Simulation summary

hybrid DFT (HSE06) predicts that the Au_Si–O_i center in diamond cubic silicon (Fd-3m) (charge 0, spin 1/2, about Cs symmetry, nucleus: Si with 3 Si at 2.33 to 2.36 Å and 1 Au at 2.42 Å, with the most spin, mean of 2 alike) (remark: the isotropic part lacks core polarization) has an isotropic ²⁹Si hyperfine parameter A_iso of -87.9 MHz and a b(²⁹Si) (A∥ = a + 2b) of -23.1 MHz.